Computed values

Crystal; System; Theory; Work function [eV]
Au₄PdCa₅; (110)-oriented film, thickness ≈ 8 Å, Cu substituted for the outermost Au; HSE; 2.80